Computed values

Ta2C in Pbcn, (102) surface by DFT (r2SCAN) → work function φ 4.59 eV
BiIn3Te2 in I4/mmm, (110) surface by r2SCAN+rVV10 → work function φ 4.35 eV
Cu2NdSi2 (102) in I4/mmm by DFT (r2SCAN) → work function φ 3.46 eV
HoErOs4 in P63mc, (21-30) surface by r2SCAN+rVV10 → work function φ 3.79 eV